Nb3V2Cr [Cmmm], +3.6% biaxial strain in the (001) plane, other dimensions held
functional: vdW-DF3-opt2
density of electronic states g(E) within roughly 0.2 eV on either side of the Fermi level: 1.554 states/eV per atom

Ir3ZnGa2 [P4/mmm, #123]
functional: SCAN
density of electronic states g(E) within roughly 0.2 eV on either side of the Fermi level: 0.155 states/eV per atom

In4PSb3 [P3m1], on the lattice of In4AsSb3
functional: r²SCAN
density of electronic states g(E) within roughly 0.2 eV on either side of the Fermi level: 0.041 states/eV per atom

Pb2TiSe2S2 [Fmm2, #42], constrained to the Cd2TiSe2S2 lattice
functional: GGA-PBEsol
density of electronic states g(E) within roughly 0.2 eV on either side of the Fermi level: 0.209 states/eV per atom

Hf5Ga2C3 [R-3m, #166], 12 GPa
functional: r²SCAN
density of electronic states g(E) within roughly 0.2 eV on either side of the Fermi level: 0.216 states/eV per atom

Lu2TeS [R3m, #160]
functional: r²SCAN
density of electronic states g(E) within roughly 0.2 eV on either side of the Fermi level: 0.149 states/eV per atom
mean magnitude of the group velocity on the Fermi surface: 3.725 10⁵ m/s

Ir2InPb [P4/mmm, #123]
functional: WC
density of electronic states g(E) within roughly 0.2 eV on either side of the Fermi level: 0.382 states/eV per atom
mean magnitude of the group velocity on the Fermi surface: 6.849 10⁵ m/s

L12 Ni3Sn, uniaxial [001] strain of +0.8%
functional: GGA-PBEsol
density of electronic states g(E) within roughly 0.2 eV on either side of the Fermi level: 0.691 states/eV per atom
mean magnitude of the group velocity on the Fermi surface: 1.479 10⁵ m/s
strain energy per atom: 0.429 meV/atom
stress along the uniaxial loading direction (positive for tension): 1.420 GPa